{"formula": "gas-phase dissociative electron attachment e⁻ + WHEt5 → WEt5 + H⁻", "xc": "r²SCAN-D4//ωB97X-D3(BJ)", "remark": "not checked against measurements", "thermodynamic threshold (T = 0 K) [eV]": 1.47}